We ran DFT (r2SCAN) on Mg₂VNi₃Bi₃ intermetallic (Cc, No. 9) and found that its energy above the ground-state hull is 66 meV per atom, its cohesive energy of the solid is 3.36 eV per atom, its ρ is 8.72 g/cm3 and its ΔHf (incl. SOC) is -0.110 eV per atom.
We ran DFT (r2SCAN) on Mn₂Ni₅Ge (manganese nickel germanide) (Pbam, No. 55) and found that its site-projected magnetic moment of Mn is 3.63 Bohr magnetons and its site-projected magnetic moment of Ge is -0.05 Bohr magnetons.
When Ba₅Zn₅Ga₂ intermetallic (C2/m, No. 12) is calculated with DFT (r2SCAN), the mean Bader effective charge QB of Ba is 1.13 e, the mean Bader effective charge QB of Zn is -0.78 e and the mean Bader effective charge QB of Ga is -0.88 e.
We ran hybrid DFT (HSE06) on RbBrCl₆ (C2/m, No. 12) and found that its calculated minimum direct band gap is 3.17 eV and its calculated SOC-corrected band gap is 3.15 eV.
When SmVO4 (I41/a) is calculated with r2SCAN shifted to the HSE06 gap, the static refractive index n(0) is 2.14, the optical permittivity ε_opt is 4.59, the index of refraction at 589 nm is 2.21, the long-wavelength Δn is 0.095, the birefringence at a wavelength of 589 nm is 0.106 and the Abbe number Vd is 26.
We ran DFT (r2SCAN) on Mn₂WSi (manganese tungsten silicide) (P4/mmm, No. 123) and found that its imaginary part of the dielectric constant due to interband transitions at 0.5 eV is 1.8, its imaginary part of the dielectric constant due to interband transitions at 0.75 eV is 10, its imaginary part of the dielectric constant due to interband transitions at 1 eV is 25, its imaginary part of the dielectric constant due to interband transitions at 1.25 eV is 37, its imaginary part of the dielectric constant due to interband transitions at 1.5 eV is 32 and its imaginary part of the dielectric constant due to interband transitions at 2 eV is 35.
We ran DFT (r2SCAN) on Ti₄Nb₄Mo intermetallic (I4/mmm, No. 139) and found that its mean Bader effective charge QB of Ti is 0.84 e, its mean Bader effective charge QB of Nb is -0.44 e and its mean Bader effective charge QB of Mo is -1.60 e.
When Ag8InSn2 (C2/m) is calculated with DFT (r2SCAN), the Ag-4d N(EF) per eV per Ag atom is 0.046, the In-5s N(EF) per eV per In atom is 0.11, the In-5p N(EF) per eV per In atom is 0.68, the Sn-5s N(EF) per eV per Sn atom is 0.086 and the Sn-5p N(EF) per eV per Sn atom is 0.49.